{"compound": "LiSr3RuO6 (lithium strontium ruthenium oxide)", "space_group": "R-3c", "method": "r²SCAN and HSE06", "high-frequency dielectric constant ε∞": 4.23, "lattice contribution to the static dielectric constant": 11.3, "index of refraction (n)": 2.06, "refractive index anisotropy (Δn)": 0.010, "sub-bandgap reflectance": 0.120, "electronic polarisability [Å³ per formula unit]": 18.4}
{"compound": "SrLa2Cu2O6 (strontium lanthanum copper oxide)", "space_group": "I4/mmm", "method": "r²SCAN and HSE06", "high-frequency dielectric constant ε∞": 4.80, "lattice contribution to the static dielectric constant": 34.5, "index of refraction (n)": 2.19, "refractive index anisotropy (Δn)": 0.132, "sub-bandgap reflectance": 0.139, "electronic polarisability [Å³ per formula unit]": 19.6}
{"compound": "TlCdZrF7 (thallium cadmium zirconium fluoride)", "space_group": "Cmcm", "method": "DFT-HSE06", "high-frequency dielectric constant ε∞": 2.47, "index of refraction (n)": 1.57, "refractive index anisotropy (Δn)": 0.017, "sub-bandgap reflectance": 0.049, "electronic polarisability [Å³ per formula unit]": 12.6}
{"compound": "Ba3ScRhO6", "space_group": "R-3c", "method": "DFT-HSE06", "high-frequency dielectric constant ε∞": 4.45, "index of refraction (n)": 2.11, "refractive index anisotropy (Δn)": 0.144, "sub-bandgap reflectance": 0.127, "electronic polarisability [Å³ per formula unit]": 21.6}
{"compound": "ZnAl2VO6 (zinc aluminum vanadium oxide)", "space_group": "C2/c", "method": "DFT-HSE06", "high-frequency dielectric constant ε∞": 3.61, "index of refraction (n)": 1.90, "refractive index anisotropy (Δn)": 0.124, "sub-bandgap reflectance": 0.096, "electronic polarisability [Å³ per formula unit]": 12.1}
{"compound": "NiRhF6 (nickel rhodium fluoride)", "space_group": "R-3", "method": "DFT-HSE06", "high-frequency dielectric constant ε∞": 3.16, "index of refraction (n)": 1.78, "refractive index anisotropy (Δn)": 0.041, "sub-bandgap reflectance": 0.079, "electronic polarisability [Å³ per formula unit]": 9.51}
{"compound": "Ni15Ti4O24 (nickel titanium oxide)", "space_group": "P-3m1", "method": "r²SCAN+U and HSE06", "high-frequency dielectric constant ε∞": 4.88, "lattice contribution to the static dielectric constant": 5.28, "index of refraction (n)": 2.21, "refractive index anisotropy (Δn)": 0.005, "sub-bandgap reflectance": 0.142, "electronic polarisability [Å³ per formula unit]": 58.4}
{"compound": "Y3TaO7 (yttrium tantalum oxide)", "space_group": "P-1", "method": "DFT-r2SCAN", "high-frequency dielectric constant ε∞": 4.22, "lattice contribution to the static dielectric constant": 21.5, "index of refraction (n)": 2.05, "refractive index anisotropy (Δn)": 0.063, "sub-bandgap reflectance": 0.119, "electronic polarisability [Å³ per formula unit]": 18.0}
{"compound": "perovskite-type CuTa2O6", "space_group": "Pmmm", "method": "r²SCAN and HSE06", "high-frequency dielectric constant ε∞": 4.90, "lattice contribution to the static dielectric constant": 61.5, "index of refraction (n)": 2.21, "refractive index anisotropy (Δn)": 0.136, "sub-bandgap reflectance": 0.143, "electronic polarisability [Å³ per formula unit]": 14.3}
{"compound": "Mn2SnSe4", "space_group": "Pnma", "method": "r²SCAN+rVV10 and PBEsol+U", "high-frequency dielectric constant ε∞": 9.24, "lattice contribution to the static dielectric constant": 6.84, "index of refraction (n)": 3.04, "refractive index anisotropy (Δn)": 0.311, "sub-bandgap reflectance": 0.255, "electronic polarisability [Å³ per formula unit]": 29.8}
{"compound": "SnB2S4", "space_group": "Cccm", "method": "DFT-r2SCAN", "remark": "has imaginary modes", "high-frequency dielectric constant ε∞": 7.78, "index of refraction (n)": 2.79, "refractive index anisotropy (Δn)": 0.206, "sub-bandgap reflectance": 0.223, "electronic polarisability [Å³ per formula unit]": 21.7, "maximum polar-mode LO frequency ωLO [cm⁻¹]": 723}
{"compound": "Ag3Mg2SbO6", "space_group": "P3112", "method": "DFT-HSE06", "high-frequency dielectric constant ε∞": 4.51, "index of refraction (n)": 2.12, "refractive index anisotropy (Δn)": 0.040, "sub-bandgap reflectance": 0.130, "electronic polarisability [Å³ per formula unit]": 20.0}
{"compound": "Ba4SnAs4 (barium tin arsenide)", "space_group": "P42/nmc", "method": "r²SCAN and r²SCAN+rVV10", "high-frequency dielectric constant ε∞": 8.60, "lattice contribution to the static dielectric constant": 10.7, "index of refraction (n)": 2.93, "refractive index anisotropy (Δn)": 0.020, "sub-bandgap reflectance": 0.242, "electronic polarisability [Å³ per formula unit]": 53.9}
{"compound": "Zr2MoO6 (zirconium molybdenum oxide)", "space_group": "P-1", "method": "DFT-HSE06", "high-frequency dielectric constant ε∞": 5.64, "index of refraction (n)": 2.38, "refractive index anisotropy (Δn)": 0.355, "sub-bandgap reflectance": 0.166, "electronic polarisability [Å³ per formula unit]": 14.8}
{"compound": "BaTe2 (barium telluride)", "space_group": "I4/mcm", "method": "r²SCAN and r²SCAN+rVV10", "high-frequency dielectric constant ε∞": 7.51, "lattice contribution to the static dielectric constant": 3.50, "index of refraction (n)": 2.74, "refractive index anisotropy (Δn)": 0.565, "sub-bandgap reflectance": 0.216, "electronic polarisability [Å³ per formula unit]": 18.9}
{"compound": "CsDyCdTe3 (cesium dysprosium cadmium telluride)", "space_group": "Cmcm", "method": "r²SCAN and r²SCAN+rVV10", "high-frequency dielectric constant ε∞": 6.10, "lattice contribution to the static dielectric constant": 5.69, "index of refraction (n)": 2.47, "refractive index anisotropy (Δn)": 0.414, "sub-bandgap reflectance": 0.179, "electronic polarisability [Å³ per formula unit]": 33.2}
{"compound": "Cs5Nb2S4Br9", "space_group": "Immm", "method": "r²SCAN and r²SCAN+rVV10", "high-frequency dielectric constant ε∞": 3.44, "lattice contribution to the static dielectric constant": 2.41, "index of refraction (n)": 1.86, "refractive index anisotropy (Δn)": 0.091, "sub-bandgap reflectance": 0.090, "electronic polarisability [Å³ per formula unit]": 72.0}
{"compound": "Ba2YNbO6 (barium yttrium niobium oxide)", "space_group": "Fm-3m", "method": "DFT-r2SCAN", "remark": "has imaginary modes", "high-frequency dielectric constant ε∞": 4.43, "index of refraction (n)": 2.10, "refractive index anisotropy (Δn)": 0.000, "sub-bandgap reflectance": 0.127, "electronic polarisability [Å³ per formula unit]": 19.3, "maximum polar-mode LO frequency ωLO [cm⁻¹]": 705}
{"compound": "Ca2InGaO5 (calcium indium gallium oxide)", "space_group": "Cmc21", "method": "DFT-r2SCAN", "high-frequency dielectric constant ε∞": 3.73, "lattice contribution to the static dielectric constant": 7.76, "index of refraction (n)": 1.93, "refractive index anisotropy (Δn)": 0.041, "sub-bandgap reflectance": 0.101, "electronic polarisability [Å³ per formula unit]": 13.2}